Computed values

crystal	case	theory	remark	harmonic wavenumber [1/cm]
hydroxylated α-cristobalite SiO₂(101) (single silanols, 4.9 OH/nm²)	gain peak (mostly the O-H stretch of hydrogen-bonded OH bonded to Si) in the infrared difference spectrum (after less before, reacting groups only, field normal to the surface, 20 cm-1 line width) of the step O-H* + MoOCl4 → O-MoOCl3* + HCl, supercell cross-section 1.6 nm²	r2SCAN+rVV10	such values missed their lab check in r2SCAN+rVV10; the product may have lower forms	3672